DFT results

r²SCAN with semicore states predicts that an O atom (bonded to 3 In and 1 Ga at 1.91 to 2.65 Å) in a-InGaZnO4 at a low density of 4.75 g/cm³ (defect-free, quenched sample 2) (remark: such values missed their lab check; a learned potential made the glass) has a ¹⁷O QCC (C_Q) of 4.30 MHz.